First-principles data

* hexagonal TaWIr6 intermetallic (P-6m2, no. 187), +1% biaxial strain in the (0001) plane: SevenNet-0 (machine-learned potential) volume 15 Å³/atom
* AlB4N5 (I-4), -3% uniaxial strain along [001]: r2SCAN volume 7 Å³/atom
* GdCuSTe (R-3m): PBEsol volume 23 Å³/atom
* orthorhombic scandium selenide Sc2Se3 (Fddd, no. 70), -1.5% uniaxial strain along [001]: PBEsol volume 23 Å³/atom
* NbMo5 (Cmmm): PBEsol volume 16 Å³/atom
* orthorhombic copper lead telluride Cu2PbTe3 (Imm2, no. 44), at 2 GPa: PBEsol volume 28 Å³/atom
* tetragonal Au2NiSn intermetallic (P4/mmm, no. 123): SevenNet-l3i5 (machine-learned potential) volume 17 Å³/atom
* tetragonal Zr3W2 intermetallic (I4/mmm, no. 139), -0.8% uniaxial strain along [001]: MACE-MPA-0 (machine-learned potential) volume 20 Å³/atom